Simulation summary

| compound | space group | case | method | remark | result |
|---|---|---|---|---|---|
| CrIr5 | P4/mmm | (110) surface, 5.7 Å film | r2SCAN | - | near-Fermi-level density of states (DOS, window half-width ≈ 0.2 eV) 1.183 states/eV per atom; spin polarisation near the Fermi level 6.60 %; largest atomic spin magnetic moment 3.314 μB |
| Nb₂PtAl₃ (101̄0) | P6₃/mmc, no. 194 | 4.5 Å thick film | BEEF-vdW | - | E_vac − E_F 4.31 eV |
| ordered Mg₀.₄Zn₀.₆S (100) | I4̄m2, no. 119 | 5.8 Å thick film | HISS | - | conduction band minimum below the vacuum level 3.01 eV |
| SnPtS₂Se₂ | - | free-standing 2D crystal | HSE06 | doubtful | conduction band minimum below the vacuum level 4.31 eV |
| BaAuO₂ | R3̄m, no. 166 | - | PBEsol | - | formation enthalpy -1.37 eV/atom |
| ordered LaAu₂Ga₁.₅Al₀.₅ | C222, no. 21 | silver dopant on a gold site (Ag_Au) (site 2 of 3), 1 out of 12 | HSE06 | - | near-Fermi-level density of states (DOS, window half-width ≈ 0.4 eV) 0.407 states/eV per atom |
| dicobalt nitride (Co₂N) | - | (100) surface slab, ~8 Å thick, outermost Co replaced by Cu | r2SCAN | - | theoretical band gap 0.00 eV |
| Sc₅SeS₅ | C2/m, no. 12 | - | HSE06 | - | near-Fermi-level density of states (DOS, window half-width ≈ 0.4 eV) 0.303 states/eV per atom |
| Sc₃Rh₂Al | P4/mmm, no. 123 | - | HISS | - | near-Fermi-level density of states (DOS, window half-width ≈ 0.4 eV) 0.292 states/eV per atom |
| Ba₂SiSe₃S₂ | Cm, no. 8 | - | MVS | - | CBM effective mass 1.35 m_e |
| ordered BaIn₀.₅Ga₁.₅ | Fmmm, no. 69 | neutral gallium monovacancy (V_Ga) (site 2 of 2), supercell of 24 atoms | TASK | - | near-Fermi-level density of states (DOS, window half-width ≈ 0.4 eV) 0.441 states/eV per atom |
| SrMg₂Rh₂ (100) | P4/mbm, no. 127 | 3.9 Å thick film | HSE06 | - | theoretical band gap 0.00 eV |